Computed values

Crystal	Space group	System	Method	Theoretical smallest direct gap [eV]
LaBiO2I2	P4mm	two-dimensional (2D) nanosheet, N = 3 layers	HSE06@PBE	2.047
In2GaAlN4	R3m	(11-20) surface, 5.0 Å film	PBE	0.550
Hf2ZrS2Se4	Cm	-	rev-vdW-DF2	0.624
diamond-cubic Ge	Fd-3m	(001) surface, 4.3 Å film, hydrogen-capped	PBE0@PBE	3.883